harmonic transition-state theory on rev-vdW-DF2 gives the bimolecular surface reaction of Al(CH3)3Cl and RhCl2 adsorbates to Al(CH3)2Cl and Rh(CH3)Cl2 adsorbates on the (111) face of rhodium (remark: this method missed its lab check on barriers; only an estimate, as no saddle converged; further bonds break past the saddle) a log10 of the backward rate constant in s⁻¹ (300 °C, per site at unit coverages) of 1.3. r²SCAN gives CsCl-type RuAl(110) with one adsorbed S atom per cell (101 Å² surface cell) (remark: not checked against measurements) a fraction of reflected electrons that keep their in-plane wavevector of 0.67 and a fraction of electrons reflected into another band of 0.36. transition-state theory on optB88-vdW//r2SCAN+rVV10 predicts that chlorotrimethylsilane adsorbed on amorphous HfO2 film surface with an areal OH density of 6.7/nm² (surface cell area 1.19 nm²) (remark: not checked against measurements; one patch of a glass that a learned potential made) has a Arrhenius activation energy of molecular desorption (250 °C) of 0.83 eV, a log10 of the rate constant of molecular desorption in s⁻¹ (150 °C) of 6.4, a log10 of the rate constant of molecular desorption in s⁻¹ (250 °C) of 8.4, a log10 of the rate constant of molecular desorption in s⁻¹ (350 °C) of 9.6 and a log10 of the rate constant of molecular desorption in s⁻¹ (450 °C) of 10.5. HISS predicts that interstitial Fe in alpha-quartz SiO2 (P3221) (net spin 4 μB at charge 0 and 3 μB at charge -1) (remark: such values missed their lab check) has a vertical emission energy if radiative (electron capture at charge 0) of 0.36 eV, a vertical photoionization energy (electron release from charge -1) of 2.90 eV, a vertical emission energy if radiative (hole capture at charge -1) of 6.07 eV and a vertical photoionization energy (hole release from charge 0) of 8.62 eV.